Calculations on a Ga atom (bonded to 4 O at 1.79 to 1.89 Å) in amorphous InGaZnO4 with a low mass density of 4.75 g cm⁻³ (defect-free, quenched sample 6) with LAK on r²SCAN geometries (remark: such values missed their lab check; a learned potential made the glass) yield a ⁷¹Ga quadrupolar coupling constant C_Q of -25.2 MHz. Calculations on H_i in alpha-quartz SiO2 [P3221] (charge -1, C1 symmetry, local vibrational mode: the highest of 3, mainly a stretch of Si-H) with DFT-r2SCAN yield a Δω_harm (H→D at the defect) of -574.3 cm⁻¹, a harmonic isotopic frequency ratio ω_H/ω_D (D substituted for the H atom of the defect) of 1.391 and a change in harmonic wavenumber when one silicon-28 atom 1.51 Å from the defect's hydrogen is replaced by silicon-30 of -1.5 cm⁻¹.